First-principles data

LDA predicts that an ultrathin sheet of S2 Ta1 Te2 W1 has an average DOS within approximately ±0.2 eV of the Fermi level of 0.656 states/eV per atom.
r²SCAN gives Hg3 Sb1 (Pmmm) an average DOS within approximately ±0.2 eV of the Fermi level of 0.406 states/eV per atom and an average electron speed at the Fermi level of 8.924 10⁵ m/s.
PBE predicts that As3 La1 Mn3 (P63/mmc) has a formation enthalpy of -0.39 eV per atom.
r²SCAN predicts that O6 Pb1 Sr1 Zr2 (P4/mmm) (lattice fixed to that of SrPbTi2O6) has a ⟨dNN⟩ of 2.121 Å and an average nearest-neighbor distance at the 6-coordinate Zr site of 1.964 Å.
LDA predicts that Mo1 S1 Se1 (P-6m2) (+0.75% biaxial strain parallel to (0001)) has a theoretical lowest direct band-gap energy E_dir of 0.879 eV.
MACE-MPA-0 (machine-learned potential) predicts that Cr2SeTe (Amm2) (-2.25% biaxial strain in the (100) plane) has an average volume per atom of 20.8 Å^3/atom.
LDA predicts that SrMg2As2 (P-3m1) has a formation enthalpy of -1.06 eV per atom.
MACE-MPA-0 (machine-learned potential) predicts that HfZr3Ru2N6 (P-3m1) has a C44 of 72.09 GPa, a Hill-averaged Poisson ratio of 0.321, a polycrystalline P-wave velocity of 6.451 km s⁻¹, an aggregate shear-wave velocity VS of 3.311 km s⁻¹ and a Debye temperature (elastic) of 486.0 K.